Calculated properties

Formula & Space group & Functional & Volume [Å³/atom] \\
\hline
Zn$_{2}$Cu & #129 & PBEsol & 13 \\
GeAs$_{2}$Te$_{4}$ & #166 & optB88-vdW & 30 \\
YFBr$_{2}$ & #194 & rVV10 & 24 \\
Sr2SF2 & I4/mmm & PBEsol & 19 \\